Simulation summary

Formula  Symmetry  Method  Share of the lattice thermal conductivity that is tunnelling between modes at 600 K by the Boltzmann equation in r2SCAN [%]  Ratio of the best direction's lattice thermal conductivity to the worst's at 600 K by the Boltzmann equation in r2SCAN  Lattice thermal conductivity in its worst direction at 600 K by the Boltzmann equation in r2SCAN [W/(m K)]  Mean width of the phonons, as a share of their frequency, at 600 K by the Boltzmann equation in r2SCAN [%]  Lattice thermal conductivity in its best direction at 600 K by the Boltzmann equation in r2SCAN [W/(m K)]  Free path beyond which half of the heat is carried at 600 K by the Boltzmann equation in r2SCAN [nm]
YVO4 (yttrium vanadium oxide)  I41/amd, tetragonal  r2SCAN meta-GGA  13  1.42  4.04  4.1  5.73  10.1